Simulation summary

At the rVV10 level, NS (No. 14) (under 3 GPa) (remark: without LO-TO splitting) shows a top optical phonon of 910 cm-1.
According to PBEsol, BaSr2Cd2O5 (No. 12) has a lowest optical phonon at the zone centre (negative if imaginary) of -52.39 cm⁻¹, a mean electronic relative permittivity of 4.883 and a long-wavelength refractive index (mean over directions) of 2.210.
According to PET-MAD-S 1.6 (machine-learned potential), Ba6SnS8 (No. 225) has a volume of 33.5 Å³/atom.
At the DD-r2SCANH level, Ba2SH2 (No. 164) shows a calculated smallest direct gap of 4.376 eV.
According to PBEsol, RbSrSb (No. 129) (remark: doubtful) has a hole mass (harmonic mean over directions) of 0.880 m_e.
According to PBEsol, In4Al2PN5 (No. 156) (remark: without LO-TO splitting) has a top optical phonon of 708 cm-1.
At the r2SCAN50 level, Ga3P2As (No. 25) shows a calculated smallest direct gap of 4.261 eV.
At the HLE16 level, SrB2PtO6 (No. 148) (under 4 GPa) shows a calculated smallest direct gap of 2.379 eV.
At the r2SCAN+D3(BJ) level, CaSc2SnO6 (No. 146) shows an energy of formation of -3.18 eV/atom.
According to GAM, CdSb2 (No. 33) has a hole mass (harmonic mean over directions) of 0.385 m_e and a highest zone-centre vibration of the computed cell of 163.9 cm⁻¹.
According to HSE06, Y2PtPd (No. 225) has a calculated band gap of 0.00 eV.
According to r2SCAN+SOC, Pt3Tl (No. 221) has an energy of formation of -0.02 eV/atom.
According to PET-OMat-S (machine-learned potential), TaVMoRu (F-43m) has a volume of 15.2 Å³/atom.
At the MACE-MPA-0 (machine-learned potential) level, Hf2Mo (No. 123) shows a volume of 19.9 Å³/atom.
According to LDA, MgZnY (No. 189) has an energy of formation of -0.11 eV/atom.
According to r²SCAN, VRu2 (No. 71) (biaxially strained by -1.6% in the (100) plane) (remark: without LO-TO splitting) has a top optical phonon of 240 cm-1.
According to HSE06+D3(BJ), SnSTe (No. 156) has an energy of formation of -0.29 eV/atom.
At the HSE06 level, SrSeO4 (No. 141) shows a calculated band gap of 5.86 eV.
At the r²SCAN level, FrCsAgScCl6 (No. 216) shows a hole mass (harmonic mean over directions) of 0.966 m_e.
At the r2SCAN+SOC level, TaNb5S6 (No. 162) shows a calculated band gap of 0.00 eV.
At the optB86b-vdW level, La2ScGe2 (No. 71) shows a density of states within about 0.2 eV of the Fermi level of 0.974 states/eV per atom.
At the LDA level, Ca2ZnNi2 (Immm) (on the lattice of Ca2MgNi2) shows a density of states within about 0.2 eV of the Fermi level of 0.503 states/eV per atom.
According to r²SCAN, Y3GaAlSb5 (No. 160) has a density of 4.431 g/cm³, a mean distance to the nearest neighbour of 2.801 Å, a lattice constant a of 4.575 Å, a lattice constant c of 60.32 Å and a mean distance from the Y site to its 4 nearest neighbours of 2.973 Å.
According to rVV10, Hf2TaSe4Te2 (No. 156) (+0.5% uniaxial deformation along [1-100]) has a lowest optical phonon at the zone centre (negative if imaginary) of 17.90 cm⁻¹.
At the PET-OMAD-S+D3(BJ) (machine-learned potential) level, Bi4Te3S3 (Pmn21) (+0.75% shear strain between [010] and [100]) (remark: doubtful: it relaxed to a cell whose proportions differ from the given one's by over 8%) shows a lowest optical phonon at the zone centre (negative if imaginary) of 21.66 cm⁻¹.
At the HSE06 level, Be2Pb2BiSb3 (No. 5) (remark: doubtful: it includes the strain energy of another functional's geometry) shows an energy of formation of 0.10 eV/atom.
At the HSE06 level, SrCoSi6 (No. 123) shows a volume of 16.1 Å³/atom.
According to HSE06, Hf2GeSiO8 (Cmm2) has a volume of 10.4 Å³/atom.
According to PBEsol, La3TaO7 (C2221) has a volume of 14.9 Å³/atom.
At the HSE06 level, Na2HgSe2 (No. 139) (biaxially strained by +1.6% in the (001) plane) shows a calculated smallest direct gap of 2.399 eV.
At the r2SCAN+D3(BJ)-ATM level, Rb3K3Te2SSe3 (No. 146) (remark: doubtful) shows a mean electronic relative permittivity of 3.488 and a long-wavelength refractive index (mean over directions) of 1.868.
According to LDA, RbAsS2 (No. 9) has a mean electron mass of 1.50 m_e.